Compound & Space group & System & Functional & Result \\
\hline
NaLi$_{2}$CrO$_{4}$ & I$\bar{4}$2m, tetragonal & Ca on the Na site (Ca$_{Na}$), sublattice concentration 1/4 & DFT (PBEsol) & energy of substitution -2.2 eV \\
Rh$_{8}$Ni & I4/mmm, tetragonal & (001) slab, film thickness 7.5 Å & r2SCAN+SOC & electronic DOS in a window of about ±0.2 eV centered on the Fermi energy 1.818 states/eV per atom \\